[r2SCAN] orthorhombic GaZn₅Ca₆ (space group Cmmm, no. 65): shear elastic modulus = 26.2 GPa, E = 63.8 GPa, Poisson's ratio ν = 0.22, theoretical density = 3.62 g/cm³, bulk modulus under hydrostatic loading = 37.6 GPa, universal elastic anisotropy index = 0.86
[r2SCAN] La2CuGa7 (space group P4mm): shear elastic modulus = 42.2 GPa, E = 107 GPa, Poisson's ratio ν = 0.27, theoretical density = 6.99 g/cm³, bulk modulus under hydrostatic loading = 79.1 GPa, universal elastic anisotropy index = 0.48
[r2SCAN] monoclinic Y₃CS₂ (space group C2/m, no. 12): shear elastic modulus = 73.9 GPa, E = 180 GPa, Poisson's ratio ν = 0.21, theoretical density = 4.81 g/cm³, bulk modulus under hydrostatic loading = 105 GPa, universal elastic anisotropy index = 0.30
[r2SCAN] Ti6NiAl2 (space group P-62m): shear elastic modulus = 73.7 GPa, E = 186 GPa, Poisson's ratio ν = 0.26, theoretical density = 4.57 g/cm³, bulk modulus under hydrostatic loading = 130 GPa, universal elastic anisotropy index = 0.02
[r2SCAN+rVV10] Y4AuTeSe2 (space group P2/m): shear elastic modulus = 35.1 GPa, E = 90.6 GPa, Poisson's ratio ν = 0.29, theoretical density = 6.79 g/cm³, bulk modulus under hydrostatic loading = 72.2 GPa, universal elastic anisotropy index = 1.9
[r2SCAN] NbIrCuIn (space group F-43m): shear elastic modulus = 31.2 GPa, E = 88.8 GPa, Poisson's ratio ν = 0.42, theoretical density = 12 g/cm³, bulk modulus under hydrostatic loading = 197 GPa, universal elastic anisotropy index = 24
[r2SCAN] monoclinic RuCoLa₃ (space group P2₁/m, no. 11): shear elastic modulus = 13.2 GPa, E = 36.4 GPa, Poisson's ratio ν = 0.38, theoretical density = 7.53 g/cm³, bulk modulus under hydrostatic loading = 47.5 GPa, universal elastic anisotropy index = 2.0
[r2SCAN] tetragonal Ga₅ZnMg (space group P4/mmm, no. 123): shear elastic modulus = 10.1 GPa, E = 28.6 GPa, Poisson's ratio ν = 0.42, theoretical density = 5.78 g/cm³, bulk modulus under hydrostatic loading = 59.7 GPa, universal elastic anisotropy index = 4.2
[r2SCAN+rVV10] tetragonal PbTe₃ (space group I4/mmm, no. 139): shear elastic modulus = 14.7 GPa, E = 40.0 GPa, Poisson's ratio ν = 0.36, theoretical density = 7.44 g/cm³, bulk modulus under hydrostatic loading = 49.3 GPa, universal elastic anisotropy index = 8.1
[r2SCAN+rVV10] Y2Ag2TeSe3 (space group Cm): shear elastic modulus = 27.1 GPa, E = 70.3 GPa, Poisson's ratio ν = 0.30, theoretical density = 6.20 g/cm³, bulk modulus under hydrostatic loading = 57.5 GPa, universal elastic anisotropy index = 0.40
[r2SCAN] SrZr2F10 (space group C2/c): shear elastic modulus = 19.7 GPa, E = 51.0 GPa, Poisson's ratio ν = 0.30, theoretical density = 3.97 g/cm³, bulk modulus under hydrostatic loading = 41.6 GPa, universal elastic anisotropy index = 2.9
[r2SCAN+rVV10] Ba6RhIr (space group C2/m): shear elastic modulus = 8.5 GPa, E = 21.1 GPa, Poisson's ratio ν = 0.24, theoretical density = 4.96 g/cm³, bulk modulus under hydrostatic loading = 12.2 GPa, universal elastic anisotropy index = 0.99
[r2SCAN] cubic Mn₁₃Tb₁₀C₁₈ (space group I4̄3m, no. 217): shear elastic modulus = 98.2 GPa, E = 240 GPa, Poisson's ratio ν = 0.22, theoretical density = 7.91 g/cm³, bulk modulus under hydrostatic loading = 144 GPa, universal elastic anisotropy index = 0.17
[r2SCAN] hexagonal CuLaGe (space group P6₃/mmc, no. 194): shear elastic modulus = 48.7 GPa, E = 122 GPa, Poisson's ratio ν = 0.26, theoretical density = 6.91 g/cm³, bulk modulus under hydrostatic loading = 82.0 GPa, universal elastic anisotropy index = 0.32
[r2SCAN] triclinic W₂Bi₃SbO₁₂ (space group P1, no. 1): shear elastic modulus = 44.4 GPa, E = 105 GPa, Poisson's ratio ν = 0.18, theoretical density = 8.69 g/cm³, bulk modulus under hydrostatic loading = 54.2 GPa, universal elastic anisotropy index = 1.1
[r2SCAN+rVV10] Ag2In2GeSe6 (space group Cc): shear elastic modulus = 16.4 GPa, E = 42.6 GPa, Poisson's ratio ν = 0.30, theoretical density = 5.75 g/cm³, bulk modulus under hydrostatic loading = 34.6 GPa, universal elastic anisotropy index = 0.33